DFT results

Within r2SCAN meta-GGA, orthorhombic MgNiTh2N4 (space group Pmm2) is found to have an E_form of -1.1 eV per atom.
monoclinic Hg3Zn3Se4Te2 (space group Cm) was studied in PET-OMat-S+D3(BJ) (machine-learned potential), where its E_form equals -0.3 eV per atom.
cubic RuCu2Al (space group F-43m) was studied in r2SCAN meta-GGA, where its E_form equals -0.2 eV per atom.
Within r2SCAN meta-GGA, trigonal Hf2SiN4 (space group P-3m1) is found to have an E_form of -1.1 eV per atom.
Within OFR2, cubic ordered Cd0.25Hg0.75Se (space group P-43m) is found to have an E_form of -0.3 eV per atom.
Within r2SCAN meta-GGA, rhombohedral ordered In0.5Ga0.5P (space group R-3m) is found to have an E_form of -0.3 eV per atom.
Within SevenNet-l3i5 (machine-learned potential), trigonal GaSb3As4 (space group P-3m1) is found to have an E_form of 0.1 eV per atom.
cubic VWTaRu (space group F-43m) was studied in DFT-LDA, where its E_form equals -0.1 eV per atom.
tetragonal Pd5Ni (space group P4/mmm) was studied in HSE06 hybrid DFT (remark: doubtful), where its E_form equals -0.1 eV per atom.
Within r2SCAN meta-GGA, orthorhombic InAlGa2Sb4 (space group Amm2) is found to have an E_form of -0.2 eV per atom.
orthorhombic LaV2CoIr (space group Cmcm) was studied in HSE06 hybrid DFT, where its E_form equals -0.2 eV per atom.
Within optB88-vdW, tetragonal Ca4CdTe5 (space group I4/mmm) (remark: doubtful: it includes the strain energy of another functional's geometry) is found to have an E_form of -1.5 eV per atom.
tetragonal K2AlF5 (space group P4/mmm) was studied in WC, where its E_form equals -3.2 eV per atom.
trigonal Cr2MoRh9 (space group P-3m1) was studied in GGA-PBEsol, where its E_form equals -0.2 eV per atom.
tetragonal ordered In0.75Ga0.25N (space group P-4m2) was studied in PET-OMat-S (machine-learned potential), where its E_form equals -0.1 eV per atom.
rhombohedral BaZrP2 (space group R-3m) was studied in r2SCAN+SOC, where its E_form equals -1.4 eV per atom.